First-principles data

With HSE06, we obtain for Sr2Pt2Si5Ge (space group Amm2) a formation enthalpy of -0.69 eV per atom.

With r²SCAN, we obtain for rhombohedral CdHg₂Zn₂Se₅ (space group R3m, No. 160) a formation enthalpy of -0.56 eV per atom.

Calculations on HfNi5 (space group F-43m) with RPA@PBEsol (remark: doubtful: it includes the strain energy of another functional's geometry) yield a formation enthalpy of -0.30 eV per atom.

With HSE06, we obtain for orthorhombic InAl₅ (space group Pmmm, No. 47) a formation enthalpy of 0.08 eV per atom.

Calculations on Ca2YAuO6 (space group Fm-3m) with LDA yield a formation enthalpy of -2.33 eV per atom.

Calculations on rhombohedral Ti₂InN (space group R3m, No. 160) with MS2 (remark: doubtful: it includes the strain energy of another functional's geometry) yield a formation enthalpy of -1.14 eV per atom.

Calculations on Rb2KNbO4 (space group I-42m) with HSE06 yield a formation enthalpy of -2.19 eV per atom.

Calculations on tetragonal CuGa₂S₄ (space group I4̄, No. 82) with r²SCAN+rVV10 (remark: doubtful: it includes the strain energy of another functional's geometry) yield a formation enthalpy of -0.69 eV per atom.

With SG4, we obtain for tetragonal Sr₂AgMg (space group P4/mmm, No. 123) a formation enthalpy of -0.10 eV per atom.

Calculations on tetragonal MgCdZn₂Te₄ (space group P4̄m2, No. 115) with GGA-PBEsol yield a formation enthalpy of -0.48 eV per atom.

Calculations on TiWIrAl3 (space group Amm2) with GAM yield a formation enthalpy of -0.37 eV per atom.

With GGA-PBEsol, we obtain for orthorhombic Au₂AgCu (space group Immm, No. 71) a formation enthalpy of -0.02 eV per atom.